Calculated properties

AgSbS in Pnma | HSE12s+SOC | calculated smallest valence-to-conduction band gap at the same k-point 0.937 eV
Y3CuAl5, (10-10) film, about 12 Å thick (on the ordered crystal's own axes) | optB86b-vdW+U+SOC | work function Φ 3.54 eV
Ti2FePt2CuAl2 in P-4m2, Li_{Cu}, 1 in every 4 substituted | r2SCAN+rVV10 (remark: doubtful: it includes the strain energy of another functional's geometry) | substitution energy -0.35 eV
Y2Fe2Ga in P2/m | HSE06 | atomic volume 19.2 A^3/atom
MgCd2SSe2 in P3m1, (11-20) face, film thickness 9.7 Å | PBEsol | work function Φ 4.95 eV
Sn3Ge4C in P3m1, Vac_{Sn}^{0} (site 1 of 3), 32-atom supercell, referenced to the pure elements | OFR2 (remark: doubtful: it includes the strain energy of another functional's geometry) | formation energy E_f 1.45 eV
W2Ru5Cu in Amm2 | PET-OMAD-S (machine-learned potential) | atomic volume 13.6 A^3/atom
TiVO3 in R32, Va_{O}^{0} (site 2 of 2), supercell size: 40 atoms | LDA | calculated maximum gap around the Fermi energy 0.205 eV | calculated E_LUMO − E_HOMO 0.205 eV